Simulation summary

crystal & functional & energy of the cheapest swap of two unlike atoms [eV] \\
\hline
chalcopyrite AgAlSe$_2$ & r²SCAN+rVV10 & 1.83 \\